According to DFT-HSE06, a lithium interstitial defect in alpha-tellurium(IV) oxide in P41212, tetragonal has a nearest-neighbour distance d_NN of Li (neighbour: O), charge +1 of 1.86 Å. According to DFT-r2SCAN, a lithium interstitial defect in bixbyite yttrium(III) oxide (remark: this charge state isn't settled) has a nearest-neighbour distance d_NN of Li (neighbour: O), charge -1 of 1.81 Å. At the DFT-r2SCAN level, a lithium-for-zirconium substitution in ferroelectric orthorhombic zirconium oxide (remark: this charge state isn't settled) shows a nearest-neighbour distance d_NN of Li (neighbour: O), charge +2 of 1.90 Å and an off-centre displacement of the Li atom at charge +2 of 0.63 Å. According to DD-RSH-CAM, a lithium-for-titanium substitution in anatase titania (remark: this charge state isn't settled) has a nearest-neighbour distance d_NN of Li (neighbour: O), charge +2 of 1.75 Å, an off-centre displacement of the Li atom at charge +2 of 0.64 Å, a nearest-neighbour distance d_NN of Li (neighbour: O), charge +1 of 1.76 Å, an off-centre displacement of the Li atom at charge +1 of 0.55 Å, a nearest-neighbour distance d_NN of Li (neighbour: O), charge 0 of 1.86 Å and an off-centre displacement of the Li atom at charge 0 of 0.53 Å.